First-principles data

hydroxylated monoclinic ZrO2(-111), with 4.5 bridging OH per nm², reaction [C2H3O2]* + MoCl5 → Cl* + [C2H3O2]MoCl4* at a full inhibitor layer of acetic acid (bound by AcOH + OH* → C2H3O2* + H2O; 4.5 per nm²), less one molecule per cell,, 1.33 nm² cell
functional: optB88-vdW//r2SCAN+rVV10
remark: not checked against measurements; from a constrained structure, not a true saddle; the true top may be higher
transition-state energy relative to the separated reactants: -1.08 eV

wurtzite Al₀.₆₇Sc₀.₃₃N containing 4.17 at.% indium relative to total cations, stress-free, one quasi-random Al30Sc16In2N48 cell, single domain
functional: PBEsol
remark: the same calculation in r2SCAN+rVV10 missed its lab check
piezo coefficient d33: 28.8 pm/V
piezo coefficient d31: -10.4 pm/V
piezo coefficient d15: -2.7 pm/V
thin-film piezoelectric coefficient d33,f along c, substrate-clamped: 14.13 pm/V

reaction cyclo[CH(SiCl)CHCHCHCH]* → cyclo[CH(Si)CHCHCHCH]* + Cl* on Si-terminated hexagonal MoSi2(10-11)
functional: harmonic transition-state theory on rev-vdW-DF2
remark: this method missed its lab check on barriers
log10 k_f(200 °C) in s⁻¹: 9.4
log10 k_f(300 °C) in s⁻¹: 9.9
log10 k_f(400 °C) in s⁻¹: 10.3
300 °C reverse rate constant per site at unit coverages, log10(k/s⁻¹): 5.9

bare NiSi(010), in the setting Pnma, whose b is the shortest axis, C atom (in C2H6ClSi; bonded to 3 H and Si; one of 2 alike) of reacted SiMe2Cl2 (split into C2H6ClSi (on Ni and Si) and Cl (on Si)), coverage 0.89 per nm²
functional: r2SCAN on r2SCAN+rVV10 geometries
remark: the thin slab distorts; the surface is metastable, as it has a lower form; other products may be lower
net Bader charge of the carbon atom in the ground state: -0.78 e
final-state partial charge on C from Bader analysis, including the charge of the core hole: -1.43 e
Bader electron gain ΔN of the adsorbate in response to core ionization (overestimates the transferred charge): 0.70

gaseous ZnMePh, name: methyl(phenyl)zinc
functional: B2GP-PLYP-D3(BJ)//ωB97X-D3(BJ)
remark: not checked against measurements; the ion is at best metastable
AEA: -0.32 eV
anion VDE: 0.46 eV

amorphous InGaZnO₄ cooled from the melt at 270 K/ps, O atom (bonded to 1 In and 2 Ga; 3.44 Å from the defect) at an O vacancy holding one H (charge +1; as H on metal; the missing O was bonded to 1 Ga and 3 Zn; nearest metals Ga at 1.8 Å, Zn at 2.1 Å, Zn at 2.3 Å, Zn at 2.8 Å and Zn at 2.9 Å)
functional: r2SCAN
remark: such values missed their lab check; a learned potential made the glass
C_Q(¹⁷O): 4.47 MHz
quadrupolar asymmetry parameter η_Q: 0.38

ligand exchange [Ti(OH)₄(H₂O)₂] + C₆H₆O → [Ti(C₆H₅O)(OH)₃(H₂O)] + 2 H₂O in water, ligand, in any protonation state: phenolate
functional: ωB97M-V/SMD//B3LYP-D4 with 12 explicit outer waters plus a DLPNO-CCSD(T) correction found without them
remark: not checked against measurements, and ωB97M-V/SMD's mean absolute error on binding constants is 1.8 log units
log10 equilibrium constant (25 °C): 4.4

second transition state in the aqueous cleavage of the Si-O bond of Si(OSiH3)(OH)2-OSiH3 (a cluster model of SiO2) by acetic acid, 3 further explicit waters, etchant at 1 mol/L, associative path; at this point: H transfer
functional: B3LYP-D4/C-PCM
Si–O distance to the leaving group: 1.808 Å
absolute value of the imaginary frequency: 521 cm-1

an adlayer of SiH on Rh(211), 1.07 nm² cell
functional: optB88-vdW//rev-vdW-DF2
ΔE_f per adsorbate at 15.0 nm^-2 vs. SiH₄(g) and H₂(g), mean: -1.21 eV

free pair of neutral sulfur and silver atoms, lowest electronic state found, positive if the Ag end is positive
functional: scalar-relativistic r2SCAN
dipole moment function μ(R) at R = 1.2 Å: 1.23 D
dipole moment function μ(R) at R = 1.3 Å: 1.64 D
dipole moment function μ(R) at R = 1.4 Å: 2.03 D
dipole moment function μ(R) at R = 1.5 Å: 2.39 D
dipole moment function μ(R) at R = 1.6 Å: 2.73 D
dipole moment function μ(R) at R = 1.8 Å: 3.33 D

LiAg₂Ge (space group Fm3̄m, no. 225), r2SCAN structure
functional: r2SCAN+SOC + Boltzmann transport with a constant mean free path
remark: the same calculation in r2SCAN missed its lab check
weak-field ordinary Hall coefficient at 295 K: 2.09 ×10⁻¹⁰ m³/C

amorphous InGaZnO_x (In/Ga/Zn molar ratio 1/1/4), O atom (bonded to 4 Zn at 1.94 to 2.02 Å), defect-free, quenched sample 2
functional: LAK on r2SCAN geometries
remark: such values missed their lab check; a learned potential made the glass
C_Q(¹⁷O): 2.62 MHz

NiAl(110) with 1.1 F per nm² on its terrace, etch step *Ni + *F → NiF(g) (the Ni is an adatom, and takes F from the terrace), 0.92 nm² cell
functional: rev-vdW-DF2//r2SCAN+rVV10
remark: not checked against measurements; another form of the site takes a further ligand with no barrier; its electronic state is in doubt
kinetic barrier: 0.16 eV
reverse activation barrier relative to the adsorbed products: -0.08 eV

aqueous cleavage of the Si-H bond of Si(OSiH3)(SiH3)(OH)-H (a cluster model of silicon with oxygen) by OH⁻, 3 further explicit waters, etchant at 1 mol/L, associative path
functional: ωB97M-V/SMD//B3LYP-D4
remark: this method missed its lab check
reactant-complex free energy at 25 °C, referenced to the free reactants: -15.1 kJ mol⁻¹
ΔG(separated reactants → TS1) for Si-O formation with 2 H transfers at 25 °C: 29.9 kJ mol⁻¹
ΔG of the first intermediate (adduct) vs. separated reactants at 25 °C: -3.3 kJ mol⁻¹
free energy of the second transition state (Si–H bond breaking) relative to the isolated reactants at 25 °C: 26.3 kJ mol⁻¹
Gibbs free energy change at 25 °C from the separated reactants to the second intermediate, with the bond broken and a new group bonded to the central atom: 9.2 kJ mol⁻¹
Gibbs energy ΔG of the post-reactive complex relative to the reactants at infinite separation (25 °C): -104.1 kJ mol⁻¹

the reaction CH2C* → CH2* + C* on Si-terminated TaSi2(10-12)
functional: harmonic transition-state theory on r2SCAN+rVV10//rev-vdW-DF2
remark: the same calculation in rev-vdW-DF2 missed its lab check on barriers; the surface itself rearranges
300 °C reverse rate constant per site at unit coverages, log10(k/s⁻¹): 7.7

substitutional F on the O site in amorphous In-Ga-O (In:Ga = 1:1), at an O site originally bonded to Ga at 1.98 Å, Ga at 2.04 Å, In at 2.16 Å, In at 2.54 Å, Fermi level at the conduction band minimum, against ½F2 and ½O2
functional: HISS
remark: a learned potential made the glass; not checked against measurements; one site in one model
energy of formation for charge state +1: -0.42 eV
energy of formation for charge state -1: 0.65 eV

amorphous In-Ga-Zn oxide (In:Ga:Zn = 1:4:1), In atom (neighbours O at 2.01, 2.04, 2.16, 2.17 and 2.38 Å; nearest metal Ga at 3.00 Å; 2.17 Å from the defect) at an O vacancy (charge +1; the missing O was bonded to 1 In and 2 Ga; nearest metals Ga at 1.8 Å, Ga at 1.9 Å, In at 2.2 Å, Ga at 3.0 Å and Ga at 3.2 Å)
functional: HSE06 on r2SCAN geometries
remark: not checked against measurements; a learned potential made the glass; this method's Ga and In couplings were 30 to 70% too small in two measured radicals; the isotropic part lacks core polarization; this form is never the stable one in HSE06
isotropic hyperfine interaction with the indium-115 nucleus: 162 MHz
A_min(¹¹⁵In) (hyperfine principal value of smallest magnitude): 153 MHz
principal value of A(¹¹⁵In) with the second-largest magnitude: 153 MHz
¹¹⁵In HFCC (largest-magnitude principal component): 181 MHz

HfBr3 adsorbed on Si-terminated HfSi(210) (axes b < c < a)
functional: rev-vdW-DF2
ΔE_ZPE upon adsorption: 0.02 eV
net Bader charge of the adsorbate: -0.21 e
work function change upon adsorption at one adsorbate per 1.07 nm²: -0.05 eV
highest-frequency harmonic mode of the adsorbate: 209 cm-1

bare Ru(0001), reaction [C4H9S]* + HfCp2Cl2 → Cl* + [C4H9S]Hf(C5H5)2Cl (HfCp2Cl2 = dichlorobis(cyclopentadienyl)hafnium) at a full inhibitor layer of butanethiol (bound by BuSH → C4H9S* + ½ H2; 5.7 per nm²), 1.57 nm² cell
functional: rev-vdW-DF2//r2SCAN+rVV10
remark: not checked against measurements; from a constrained structure, not a true saddle
transition-state energy relative to the separated reactants: 7.44 eV
energy barrier with respect to the adsorbed state: 7.94 eV

amorphous SiO₂ with 4.1×10¹⁴ OH/cm², reaction O-H* + RuCpEt(CO)2 → O-Ru(C5H5)(CO)2* + C2H6 (RuCpEt(CO)2 = dicarbonyl(cyclopentadienyl)(ethyl)ruthenium) at a full inhibitor layer of (dimethylamino)trimethylsilane (bound by SiMe3(NMe2) + H* → SiC3H9* + C2H7N; 2.8 per nm²), less one molecule per cell,, 1.45 nm² cell
functional: HSE06-D3(BJ)//r2SCAN+rVV10
remark: not checked against measurements; a spectator ligand has slipped on or left its metal; one patch of a glass that a learned potential made; the slab has a lower form
transition-state energy relative to the separated reactants: 2.09 eV
energy barrier with respect to the adsorbed state: 2.90 eV
transition-state energy difference between the inhibited and uninhibited surfaces (inhibited − uninhibited, each at its best site): 2.03 eV

the gas-phase reaction Si(nPr)(OMe)3 + HF → Si(nPr)F(OMe)2 + MeOH
functional: CCSD(T)//PBE0-D3(BJ)
remark: not checked against measurements; the barrier from the reactants' complex may be much higher
ΔH‡ (298 K), one step, relative to separated reactants: 55.5 kJ mol⁻¹

vacancy on an N site in a stack of m-ZrO₂(010) with TiN(001) electrodes on both sides, 4.2 Å inside the electrode from interface 1, at a site bonded to 6 Ti, 9.2×10¹³ per cm²
functional: HSE06
remark: one site in one model; not checked against measurements
formation energy at the metal gate Fermi level, chemical potential from N₂ molecules: 2.28 eV

single silicon atom substituted into the palladium lattice 4.5 Å beneath the (111) face
functional: BEEF-vdW on rescaled rev-vdW-DF2 geometries
remark: the same calculation in rev-vdW-DF2 missed its lab check on pure metals
formation energy of substitutional Si on the Pd site (referenced to the elemental solids): -1.77 eV

amorphous InGaZnO_x (In/Ga/Zn molar ratio 1/2/1), Zn atom (neighbours O at 1.91, 1.97, 2.05 and 2.12 Å; nearest metal In at 3.04 Å; 2.04 Å from the defect) at an O vacancy (charge +1; the missing O was bonded to 2 Ga and 1 Zn; nearest metals Ga at 1.7 Å, Zn at 2.0 Å, Ga at 2.6 Å, Zn at 3.4 Å and Ga at 3.5 Å)
functional: LAK on r2SCAN geometries
remark: a learned potential made the glass; this form is never the stable one in HSE06
s-projected atomic spin population (PAW sphere): 0.000 electrons
atomic p spin population (PAW sphere): 0.005 electrons
n_d↑ − n_d↓ in the atom's PAW sphere: 0.015 electrons